Q: What does HSE06+D3(BJ) give for C4H8N10O8 in P-1, triclinic ((010) biaxial strain, ε = -0.8%) (remark: doubtful)?
A: The electron effective mass is 4.05 m₀.

Task: estimate the optB88-vdW result for BiLuO3 in R3c, rhombohedral.
Answer: electron effective mass 0.73 m₀